crystal  case  method  Si–Si distance for the bond formed in the reaction, in the product [angstrom]  new H-Si bond length in the product [angstrom]
Br-terminated Si(001)-(2×1) except at the reaction site  reaction SiH4(g) → SiH3* + H* (dissociative adsorption) at the two atoms of one dimer (bare Si and bare Si), periodic surface cell, 2.36 nm²  r2SCAN+rVV10  2.35  1.49